First-principles data

* gaseous InF2(OH), name: difluoro(hydroxo)indium: G0W0@ωB97X-D3(BJ)//ωB97X-D3(BJ) (remark: not checked against measurements) vertical ionization energy from occupied level 2 (counted from the HOMO, degenerate levels as one) 12.8 eV, vertical ionization energy from occupied level 3 (counted from the HOMO, degenerate levels as one) 14.1 eV, vertical ionization energy from occupied level 4 (counted from the HOMO, degenerate levels as one) 14.4 eV, vertical ionization energy from occupied level 5 (counted from the HOMO, degenerate levels as one) 14.7 eV, vertical ionization energy from occupied level 6 (counted from the HOMO, degenerate levels as one) 15.8 eV, vertical ionization energy from occupied level 7 (counted from the HOMO, degenerate levels as one) 17.2 eV